Computed values

monoclinic Cr1 N6 Ti4 V1 (C2/m) / DFT (r2SCAN) / electronic density of states near the Fermi level (within about 0.4 eV) 0.435 states/eV per atom / spin polarization near E_F 12.06 % / largest single-site spin moment (m_max) 2.404 Bohr magnetons
tetragonal Mg1 Te5 Y4 (I4/m) / r2SCAN+SOC (remark: doubtful: it includes the strain energy of another functional's geometry) / E_f -1.40 eV atom⁻¹
Nb6WPd (I4/mmm), (100) surface, 9.2 Å film / hybrid DFT (HSE06) / E_vac − E_F 4.33 eV
monoclinic Ir1 Rh8 Ru1 V2 (C2/m) / WC (remark: doubtful: it includes the strain energy of another functional's geometry) / mixing energy relative to VIrRh4 and VRuRh4 in the Cmmm structure -0.999 meV/atom
tetragonal Mg1 Pd3 Sc1 Y1 (I4/mmm) / r2SCAN+D3(BJ) / V/N 18.1 Å³ per atom
YScIn2N4 (I-4m2), (100) surface, 9.4 Å film / N12-SX / ionization potential (IP) 4.08 eV
rhombohedral As1 Ca1 La1 Se1(11-20) surface (R3m), t_film = 6.4 Å / hybrid DFT (HSE06) / calculated electronic band gap 0.85 eV
tetragonal Ir1 Ni3 Rh3 W1 (P-4m2) / r2SCAN+rVV10 / magnetization M 0.42 Bohr magnetons per atom
triclinic C5 Hf1 Zr5 (P-1), neutral Zr vacancy (site 3 of 3), calculated in a cell of 33 atoms / DFT (r2SCAN) / mean radial displacement of the defect's first coordination shell (positive outward) 0.144 Å / largest atomic shift in the host crystal 0.178 Å
Mn3N2 (P4/mmm), Y substituting for Mn (14-fold site), 1 in 24 / DFT (r2SCAN) / electronic density of states near the Fermi level (within about 0.4 eV) 0.314 states/eV per atom / spin polarization near E_F -4.92 % / net spin magnetic moment per cell 3.995 Bohr magnetons / largest single-site spin moment (m_max) 3.585 Bohr magnetons
LiVF6 (C2/m), neutral He interstitial, 32-atom cell / r2SCAN+D3(BJ)-ATM / calculated largest energy gap near the Fermi level 3.432 eV / calculated energy gap between occupied and unoccupied states 3.432 eV
orthorhombic Ga1 Ir2 Ni5 (Fmmm) / DFT-PBEsol / electronic density of states near the Fermi level (within about 0.4 eV) 1.353 states/eV per atom
orthorhombic Ba5 Sb4(001) surface (Cmce), t_film = 18.0 Å / r2SCAN+SOC / CBM depth below vacuum 1.74 eV
tetragonal Nb2 Pd1 Zr2(101) surface (I4/mmm), t_film = 6.5 Å / BEEF-vdW (remark: doubtful: it includes the strain energy of another functional's geometry) / surface energy σ 2.24 J m-2
tetragonal Ge1 Pd1 Pt1 (I-4m2), Co substitutional on Pt, doped with 25% cobalt / DFT-PBEsol / electronic density of states near the Fermi level (within about 0.4 eV) 0.373 states/eV per atom
trigonal Ge1 Sb3 Sc1 Te7 (P3m1), Br substitutional on Te (site 6 of 7), 1-in-28 replacement / DFT (r2SCAN) (remark: doubtful: it includes the strain energy of another functional's geometry) / substitution energy -0.10 eV
monoclinic Al2 Ga1 In3 Sb6 (P2), Hg substitutional on In (site 1 of 2), 1-in-6 replacement / DFT (r2SCAN) / a 6.304 Å / cell parameter along the b axis 6.381 Å / cell length c 10.03 Å / mean distance between the dopant and its 4 nearest neighbours 2.786 Å / per-atom volume change ΔV/V_0 -0.400 %
orthorhombic Li2 O3 Si1 (Cmc2_1), B substitutional on Si, 1-in-6 replacement / PET-OMat-S+D3(BJ) (machine-learned potential) / substitution energy 3.31 eV
CaYCu2Ge2 (P-3m1), (11-20) surface, 6.3 Å film / HISS / E_vac − E_F 4.23 eV
geikielite (MgTiO3) (R-3), Ca substituting for Mg, 1 in 14 / PBEsol0 / calculated largest energy gap near the Fermi level 6.137 eV / calculated energy gap between occupied and unoccupied states 6.137 eV; vs experiment: undoped MgTiO3 (geikielite, R-3): band gap = 3.7 eV
orthorhombic Ag1 In1 Sr1 Zn2(100) surface (Imm2), t_film = 6.5 Å / optPBE-vdW (remark: doubtful: it includes the strain energy of another functional's geometry) / surface energy σ 0.76 J m-2
triclinic ordered ReS0.5Se1.5 (P-1), two-dimensional structure, number of layers: 1 / HISS / CBM depth below vacuum 3.96 eV
monoclinic Cr1 Ta1 Ti2 W4 (C2/m) / DFT-PBEsol / calculated electronic band gap 0.00 eV
orthorhombic O4 Pd1 Sr2 (Pbam) / DFT-PBEsol / bulk modulus B_0 103 GPa
triclinic Ag1 Cu3 In1 (P-1) / DFT-PBEsol / electronic density of states near the Fermi level (within about 0.4 eV) 0.300 states/eV per atom
monoclinic Ba3 O6 W1(010) surface (C2/m), t_film = 12.1 Å / HSE12 / ionization potential (IP) 5.82 eV
monoclinic Ni3 Sb2 Sn2(010) surface (Cm), t_film = 8.1 Å / hybrid DFT (HSE06) / E_vac − E_F 4.61 eV
rhombohedral I3 Sc1 (R-3), two-dimensional structure, 4 monolayers / HISS / calculated electronic band gap 3.69 eV
hexagonal Fe3 Ga1 Ta2(10-10) surface (P6_3/mmc), t_film = 8.3 Å / DFT (r2SCAN) / ⟨d_NN⟩ 2.503 Å / z_max − z_min of the slab's atomic positions 7.282 Å / shortest interatomic distance d_min 2.226 Å
orthorhombic Hf3 In1 N1 (Cmcm), Si substitutional on In, 1-in-6 replacement / DFT-PBEsol / electronic density of states near the Fermi level (within about 0.4 eV) 0.481 states/eV per atom
A15 Nb3Pt (Pm-3n) / rMS-RPBEl / electronic density of states near the Fermi level (within about 0.4 eV) 1.086 states/eV per atom
orthorhombic ordered W0.5Mo0.5Ge2(010) surface (Cmmm), t_film = 12.3 Å / hybrid DFT (HSE06) / calculated electronic band gap 0.00 eV